DFT results

r²SCAN ΔSCF predicts that the O atom (of those within 4 Å) whose 1s level changes most at an O vacancy (charge +2) in In-Zn-O in the amorphous phase (In:Zn at. ratio 1:5) (remark: not checked against measurements; a learned potential made the glass; some sites aren't minima in HSE06; some sites include a lasting rearrangement of the glass) has a scatter (1σ) of the core-level O 1s binding-energy shift (over 25 sites) of 0.39 eV.

HSE06 ΔSCF on r²SCAN geometries gives the O atom (of those within 4 Å) whose 1s level changes most at an O vacancy holding one H (charge -1; with two electrons trapped on metals) in amorphous Ga-Zn oxide (Ga:Zn = 1:2) (remark: not checked against measurements; a learned potential made the glass; some sites may ionize in a larger cell; some sites include a lasting rearrangement of the glass; most sites are probably less stable than at charge +1) a scatter (1σ) of the core-level O 1s binding-energy shift (over 23 sites) of 0.35 eV.

HSE06 ΔSCF on r²SCAN geometries predicts that a hydroxyl's O at interstitial H (charge +1) in In-Zn-O in the amorphous phase (In:Zn at. ratio 1:2) (remark: a learned potential made the glass; some sites aren't minima in HSE06; some sites include a lasting rearrangement of the glass) has a scatter (1σ) of the core-level O 1s binding-energy shift (over 27 sites) of 0.42 eV.

LAK ΔSCF on r²SCAN geometries predicts that a hydroxyl's O at an O vacancy holding two H (charge +2) in In-Ga-O in the amorphous phase (In:Ga at. ratio 3:1) (remark: a learned potential made the glass; some sites include a lasting rearrangement of the glass) has a scatter (1σ) of the core-level O 1s binding-energy shift (over 8 sites) of 0.47 eV.

HSE06 ΔSCF on r²SCAN geometries predicts that a hydroxyl's O at interstitial H (charge -1; with two electrons trapped on metals) in InGaZnO4 in the amorphous phase (remark: a learned potential made the glass; some sites may ionize in a larger cell; some sites aren't minima in HSE06; most sites include a lasting rearrangement of the glass; most sites are probably less stable than at charge +1) has a scatter (1σ) of the core-level O 1s binding-energy shift (over 64 sites) of 0.48 eV.

HSE06 ΔSCF on r²SCAN geometries gives a hydroxyl's O at an O vacancy holding two H (charge +2) in amorphous 4:1:1 indium-gallium-zinc oxide (remark: a learned potential made the glass; some sites aren't minima in HSE06; some sites include a lasting rearrangement of the glass) a scatter (1σ) of the core-level O 1s binding-energy shift (over 7 sites) of 0.34 eV.